At the HSE06 level, BaSr2Be2O3Te2 in R32 shows a net magnetization of 0.0 μB per atom.
According to r2SCAN+rVV10, cubic KTeO3 in Fm-3m has a net magnetization of 0.0 μB per atom.
According to r2SCAN+rVV10, cubic Ag3F2 in Im-3m has a net magnetization of 0.0 μB per atom.
At the r2SCAN+rVV10 level, monoclinic ZrHfInLiS6 in C2/c shows a net magnetization of 0.0 μB per atom.
At the r2SCAN level, Li8Hf7N12 in C2/m shows a net magnetization of 0.0 μB per atom.
At the r2SCAN level, Al3CrVSiO12 in P-1 shows a net magnetization of 0.0 μB per atom.
According to r2SCAN, Mg4UON4 in I4/m has a net magnetization of 0.0 μB per atom.
According to r2SCAN, orthorhombic Lu8Ca3SrO16 in Pmc21 has a net magnetization of 0.0 μB per atom.